Calculated properties

| crystal | system | theory | remark | result |
|---|---|---|---|---|
| polar orthorhombic (Pca21) Hf0.5Zr0.5O2 with La on 6.25% of the cation sites, Ga on 6.25% of the cation sites and compensating vacancies on 3.12% of the O sites | stress-free, one quasi-random Hf14Zr14La2Ga2O62 cell | r2SCAN+rVV10 | - | cell volume per cation 33.89 Å3; mean polar displacement of the anions from their fluorite sites 0.251 angstrom |
| monoclinic HfO2(010) between TiN(001) electrodes | Hf atom (bonded to 5 O at 1.99 to 2.21 Å and 1 N at 2.17 Å; bonded to the added O; 2.2 Å into the monoclinic HfO2(010) from the electrode's outer plane) at interstitial O (2.1 Å into the monoclinic HfO2(010) from the electrode's outer plane) in a stack | r²SCAN | one small model of the interface; the stack has a lower, rebuilt form; includes a wider rearrangement of the stack; atoms move off their sites | ground-state Bader charge of Hf 2.59 e; number of extra electrons on the core-ionised atom in bands within approximately 1 eV of the Fermi level 0.55 |
| delta-Ni3Sb | (100) top surface, current in that plane and perpendicular to [001], single crystal with fully diffuse surfaces, with the a axis shorter than b | r2SCAN + a Boltzmann size-effect model | not checked against measurements; its bulk resistivity comes from a calculation that missed its lab check | 295 K resistivity of a square nanowire, 5 nm × 5 nm cross-section 42.0 μΩ·cm; 295 K resistivity of a square nanowire, 10 nm × 10 nm cross-section 28.3 μΩ·cm; 295 K resistivity of a square nanowire, 20 nm × 20 nm cross-section 21.4 μΩ·cm |
| gaseous Sn(vinyl)2 | name: divinyltin | ωB97X-D3(BJ) | - | distance from the tin centre to a ligand carbon atom 2.156 angstrom; C–Sn–C interatomic angle 96 deg |
| atomic H adsorbed on Ru(0001), with a quarter layer of O in hcp hollows (2×2) | coverage 0.99 per nm² | RPBE | not checked against measurements | adsorption energy, defined as E(adsorbate/surface) − E(surface) − E(free adsorbate) -2.50 eV; adsorption energy relative to ½ H2 -0.21 eV |
| amorphous Al2O3 with a surface OH density of 7.2 nm⁻² | Cl atom (bonded to Hf; accepting an H bond from O) of intact adsorbed HfCp2Cl2, coverage 0.90 per nm² | r2SCAN ΔSCF on r2SCAN+rVV10 geometries | its lab check passed, but had no case like this; one small patch, and a learned potential made the glass; the surface is metastable, as it has a lower form | Cl 2p3/2 core-electron binding energy (CEBE) from the adsorbate-free substrate's vacuum level on a scale anchored to one measured line 203.06 eV |
| monoclinic HfO2(010) between W(110) electrodes | Hf atom (bonded to 5 O at 2.01 to 2.20 Å; 2.7 Å into the monoclinic HfO2(010) from the electrode's outer plane) in a stack | PBEsol ΔSCF on r2SCAN geometries | atoms' shifts narrowly missed their lab check; one small model of the interface; a final state screened by an electron from the metal, up to 1 eV under the poorly screened one; the oxide's binding energies are probably too high | ΔE_B(Hf 4f) relative to HfF4 vapor (solid referred to the Fermi level, vapor to the vacuum level) -8.99 eV |
| amorphous InGaZnO4 of low density (5.53 g/cm³) | O atom (bonded to 3 In and 1 Zn; 2.65 Å from the defect) at interstitial H (charge -1; as H on metal; nearest metals In at 2.0 Å, In at 2.0 Å, Zn at 2.4 Å, Zn at 2.9 Å and In at 3.1 Å) | LAK on r2SCAN geometries | such values missed their lab check; a learned potential made the glass; usually not the lowest form at this charge | ¹⁷O C_Q 1.83 MHz |